Calculated properties

| Formula | Space group | System | Method | Remark | Static ε<sub>r</sub> |
|---|---|---|---|---|---|
| vacancy-ordered double perovskite Cs2PtCl6 | Fm-3m | - | PBEsol | - | 6 |
| orthorhombic Zn<sub>5</sub>SSe<sub>3</sub>Te | Imm2 | -1.6% (001) biaxial strain | PBE | doubtful | 11 |
| alpha-MgCl<sub>2</sub> | R-3m | - | PBE+D3(BJ) | - | 5 |
| rhombohedral CaSrNF | R3m | -0.5% (0001) biaxial strain | PBEsol | - | 21 |